Simulation summary

## underdense amorphous InGaZnO4 of density 4.75 g/cm³, Ga atom (bonded to 4 O; 2.33 Å from the defect) at interstitial H (charge -1; as a hydroxyl; nearest metals Ga at 2.3 Å, In at 2.6 Å, Zn at 3.0 Å, Ga at 3.1 Å and In at 3.1 Å)
LAK on r2SCAN geometries results
remark: such values missed their lab check; a learned potential made the glass; metals trap two of the electrons, and in HSE06 such forms are almost never as stable as charge +1
⁷¹Ga quadrupole coupling C_Q (eQV_zz/h): 7.2 MHz